Crystal, Space group, Method, Remark, Undoped Seebeck coefficient (600 K) [μV/K], Undoped Seebeck coefficient (900 K) [μV/K]
K₂P₃, "Fmmm, #69", r2SCAN+SOC, "The undoped crystal's own electrons and holes change the coefficient by 10 μV/K or more up to 10¹⁸ per cm³ at 900 K, and the second set's often at heavier doping and lower temperature too. Those values hang on the gap, and on giving electrons and holes the same relaxation time. r2SCAN usually makes a gap too narrow. HSE06 gives these bands a gap of 1.28 eV", -73, -9